First-principles data

compound; space group; method; G-modulus [GPa]; Young's modulus (Y) [GPa]
Sr4CaCl10 (strontium calcium chloride); Immm; DFT-r2SCAN; 14; 38
TiMnPt2 intermetallic; P4/mmm; DFT-r2SCAN; 97; 248
Na4CrO5; P1; r2SCAN+U; 16; 41
Fe2Ir intermetallic; I4/mmm; DFT-r2SCAN; 103; 268
CoPd8; I4/mmm; DFT-r2SCAN; 65; 174
GaV2O4 (gallium vanadium oxide); I41/amd; r2SCAN+U; 71; 191
Th2Cu2Sn intermetallic; Cmmm; r2SCAN+rVV10; 36; 95
WRu3 intermetallic; P-6m2; DFT-r2SCAN; 144; 377